DFT results

Calculations on Mg₅Si (P6̄2m) with DFT-PBEsol yield a free-carrier plasma energy averaged over all directions of 5.992 eV, a basal-plane Drude plasma energy ħω_p of 5.709 eV, a bare c-axis plasma frequency ω_p,c of 6.522 eV, a direction-averaged ρλ of 14.04 10⁻¹⁶ Ω m², a ρλ perpendicular to the c-axis of 15.83 10⁻¹⁶ Ω m² and a ρλ product along [001] of 11.45 10⁻¹⁶ Ω m².